Simulation summary

r2SCAN run on Sr2PrSbO6 (11-2) [P2_1/c] finished: surface energy = 1.13 J/m²